With DFT-r2SCAN, we obtain for the (010) facet of NiGeP3 (space group Cc, monoclinic) (film 10.6 angstroms in thickness) a density of states within about 0.2 eV of the Fermi level of 0.221 states/eV per atom.